Computed values

pristine MgO(100), surface Mg atom (bonded to 5 O, and to O of the adsorbate; 0.2 Å above the adsorbate-free surface's top heavy atom; one of 2 alike) beside intact adsorbed HCOOH, at a coverage of 0.71/nm²
functional: HSE06 ΔSCF on r2SCAN+rVV10 geometries
remark: its calibration, in a metal, may not carry over; at best metastable, as a reacted form is lower
Mg 2p3/2 binding energy (referenced to the vacuum level of the adsorbate-free surface, calibrated to one measured line): 53.67 eV